Computed values

DFT-r2SCAN predicts that TcCeAsN [P4/nmm, tetragonal] has a worst-axis ρ0λ of 471 ×10⁻¹⁶ Ω m² and a degree of spin polarization of the current of -4 %. DFT-r2SCAN predicts that CaFeAl9 [P63/mmc] has a worst-axis ρ0λ of 20.9 ×10⁻¹⁶ Ω m². DFT-r2SCAN predicts that CaAgZnGe2 [I-4m2] has a worst-axis ρ0λ of 23.6 ×10⁻¹⁶ Ω m². DFT-r2SCAN gives IrNi3La4 [Pmm2, orthorhombic] a worst-axis ρ0λ of 24.9 ×10⁻¹⁶ Ω m². DFT-r2SCAN gives AlPd2Ca8 [C2/m, monoclinic] a worst-axis ρ0λ of 33.3 ×10⁻¹⁶ Ω m². DFT-r2SCAN gives Ga3MnLa [I-4m2, tetragonal] a worst-axis ρ0λ of 22.2 ×10⁻¹⁶ Ω m² and a degree of spin polarization of the current of 20 %. DFT-r2SCAN gives PtMo2Hf3 [P-3m1, trigonal] a worst-axis ρ0λ of 13.7 ×10⁻¹⁶ Ω m². DFT-r2SCAN predicts that La2Al3Ge [R-3m] has a worst-axis ρ0λ of 26.4 ×10⁻¹⁶ Ω m². DFT-r2SCAN gives YPd6Cu [P4/mmm] a worst-axis ρ0λ of 13.6 ×10⁻¹⁶ Ω m². r2SCAN+rVV10 predicts that Pd2BaSb2 [I4/mmm, tetragonal] has a worst-axis ρ0λ of 37.6 ×10⁻¹⁶ Ω m². DFT-r2SCAN predicts that GaSc3B4 [Pmmm, orthorhombic] has a worst-axis ρ0λ of 23.9 ×10⁻¹⁶ Ω m². DFT-r2SCAN predicts that Fe2YB6 [Immm, orthorhombic] has a worst-axis ρ0λ of 42.0 ×10⁻¹⁶ Ω m². DFT-r2SCAN gives Cr3V9B8 [P2/m, monoclinic] a worst-axis ρ0λ of 26.4 ×10⁻¹⁶ Ω m² and a degree of spin polarization of the current of -31 %. DFT-r2SCAN gives Zn2Zr6Hf [P-1, triclinic] a worst-axis ρ0λ of 22.1 ×10⁻¹⁶ Ω m². DFT-r2SCAN predicts that Zr4Co2Ga5 [P2/m] has a worst-axis ρ0λ of 46.1 ×10⁻¹⁶ Ω m². DFT-r2SCAN gives Rh3MgY2 [P-3m1, trigonal] a worst-axis ρ0λ of 20.3 ×10⁻¹⁶ Ω m². r2SCAN+rVV10 gives Ba2Au3ZnSb4 [P-4m2] a worst-axis ρ0λ of 91.4 ×10⁻¹⁶ Ω m². DFT-r2SCAN gives NbTi2P [Pnma, orthorhombic] a worst-axis ρ0λ of 23.1 ×10⁻¹⁶ Ω m². DFT-r2SCAN gives InCo2Nd [Pmma, orthorhombic] a worst-axis ρ0λ of 30.6 ×10⁻¹⁶ Ω m² and a degree of spin polarization of the current of 44 %. r2SCAN+rVV10 gives BaZnAs2 [Cmcm] a worst-axis ρ0λ of 364 ×10⁻¹⁶ Ω m². DFT-r2SCAN gives GaRh2Sc4 [R-3m, rhombohedral] a worst-axis ρ0λ of 22.5 ×10⁻¹⁶ Ω m². DFT-r2SCAN gives Pt2YCa2 [P4/mbm, tetragonal] a worst-axis ρ0λ of 25.9 ×10⁻¹⁶ Ω m². DFT-r2SCAN predicts that Zn5Co2Hf4 [P2/m, monoclinic] has a worst-axis ρ0λ of 26.9 ×10⁻¹⁶ Ω m². DFT-r2SCAN gives MoTa4 [I4/mmm, tetragonal] a worst-axis ρ0λ of 7.56 ×10⁻¹⁶ Ω m².